Relaxed structures from a DFT study of the gas-phase protolysis PtCl2(CO)2 + CH3SH → Pt(CH3S)Cl(CO)2 + HCl

They can include metastable forms and fragments. Learned potentials proposed many of the starting structures.

A free molecule (3 C, 1 Cl, 3 H, 2 O, 1 Pt and 1 S atoms, singlet), relaxed in ωB97X-D3(BJ):
11
pbc="F F F"
Pt 0.663 0.737 -0.12
C -1.516 -1.763 0.236
H -0.687 -2.432 0.497
H -2.434 -2.105 0.735
H -1.665 -1.774 -0.851
S -1.244 -0.094 0.854
C 0.259 2.263 0.92
O 0.008 3.171 1.547
C 2.29 1.405 -0.972
O 3.234 1.745 -1.49
Cl 1.092 -1.153 -1.356

The reactants' complex (3 C, 2 Cl, 4 H, 2 O, 1 Pt and 1 S atoms, singlet), relaxed in ωB97X-D3(BJ):
13
pbc="F F F"
Pt 0.68 -1.087 -0.81
C -0.745 -1.769 -1.872
O -1.604 -2.19 -2.473
C 1.551 -0.062 -2.157
O 2.092 0.56 -2.929
Cl 2.379 -0.379 0.565
Cl -0.235 -2.346 0.875
C -0.868 0.98 1.865
H -1.725 0.303 1.976
H 0.05 0.414 2.065
H -0.972 1.818 2.567
S -0.896 1.569 0.159
H 0.294 2.188 0.169
